Simulation summary

We ran r2SCAN+SOC on PdAgGa2 (No. 123) and found that its formation energy is -0.22 eV/atom.

We ran GGA-PBEsol on CdSbS2Cl (No. 12) and found that its formation energy is -0.63 eV/atom.

When Sc5As4S (No. 139) is calculated with GGA-PBEsol, the formation energy is -1.55 eV/atom.

When Fe3Pd4 (No. 12) is calculated with DFT-LDA (remark: doubtful: it includes the strain energy of another functional's geometry), the formation energy is 0.07 eV/atom.

When CrCo2 (No. 62) is calculated with MACE-MPA-0 (machine-learned potential), the formation energy is 0.05 eV/atom.

We ran r2SCAN+rVV10 on VMo5Si2 (No. 115) (remark: doubtful: it includes the strain energy of another functional's geometry) and found that its formation energy is -0.40 eV/atom.

When HfPdNiAl (No. 187) is calculated with PET-OMat-S (machine-learned potential), the formation energy is -0.72 eV/atom.

When SrHfS3 (strontium hafnium sulfide) (No. 148) is calculated with GGA-PBEsol, the formation energy is -1.81 eV/atom.

In the lab, MgS (Fm-3m) shows a formation enthalpy of -1.793 eV/atom (298.15 K). We ran MACE-MPA-0 (machine-learned potential) on MgS (P3m1) and found that its formation energy is -1.42 eV/atom.

We ran SevenNet-0 (machine-learned potential) on YAgGa (C2/m) and found that its formation energy is -0.52 eV/atom.

When Pt2ZnPb2 (No. 164) is calculated with r²SCAN, the formation energy is -0.29 eV/atom.

We ran r2SCAN+D3(BJ) on In3GaAs2Sb2 (No. 156) (remark: doubtful: it includes the strain energy of another functional's geometry) and found that its formation energy is -0.23 eV/atom.

When TiWB2 (No. 38) is calculated with RPA@r2SCAN, the formation energy is -0.78 eV/atom.

When PbSn2HgSe4 (No. 74) (46% unlike-species pairs, Imma ordering) is calculated with PET-OMat-S (machine-learned potential), the formation energy is -0.37 eV/atom.

When Ta5AlC2 (No. 187) is calculated with r²SCAN, the formation energy is -0.50 eV/atom.

When RbMg4As3 (No. 123) is calculated with PET-OMAD-S+D3(BJ) (machine-learned potential), the formation energy is -0.63 eV/atom.

When Li2YScTe4 (No. 2) is calculated with SevenNet-l3i5 (machine-learned potential), the formation energy is -1.21 eV/atom.

When Mg4Pt3In (P4/mmm) is calculated with PET-OMat-S (machine-learned potential), the formation energy is -0.66 eV/atom.

We ran r²SCAN on CO2 (carbon dioxide) (No. 136) (initialized in the P42/mnm phase) (remark: doubtful: it includes the strain energy of another functional's geometry) and found that its formation energy is -1.35 eV/atom.

When Fe4Ni5 (I4/mmm) is calculated with MACE-MPA-0 (machine-learned potential), the formation energy is -0.04 eV/atom.

When PtNiAl2 (No. 119) is calculated with r²SCAN, the formation energy is -0.82 eV/atom.

When Ta4InGa (C2/m) is calculated with GGA-PBEsol, the formation energy is 0.00 eV/atom.

We ran GGA-PBEsol on PtCo2Ni2Al5 (No. 160) and found that its formation energy is -0.68 eV/atom.

We ran r²SCAN on Pb3SnSe2Te2 (No. 123) and found that its formation energy is -0.50 eV/atom.

When Mo3S4Te2 (No. 164) is calculated with PET-MAD-S 1.6 (machine-learned potential) (remark: doubtful: it includes the strain energy of another functional's geometry), the formation energy is -0.50 eV/atom.

We ran r²SCAN on Ti5Mo4Al (No. 123) and found that its formation energy is -0.15 eV/atom.

When RbTlHg2Sb2 (P-3m1) is calculated with MACE-MPA-0+D3(BJ) (machine-learned potential), the formation energy is -0.15 eV/atom.

We ran GGA-PBEsol on Zr2Nb3Te4 (Cm) and found that its formation energy is -0.65 eV/atom.

When RuCo2NiIrAl5 (No. 38) is calculated with r²SCAN, the formation energy is -0.72 eV/atom.

When InSH (No. 187) is calculated with GGA-PBEsol, the formation energy is 0.08 eV/atom.

When Ru2TiNiAl4 (No. 99) is calculated with LAK (remark: doubtful: it includes the strain energy of another functional's geometry), the formation energy is -0.65 eV/atom.

We ran GGA-PBEsol on PdAuAl2 (No. 225) and found that its formation energy is -0.62 eV/atom.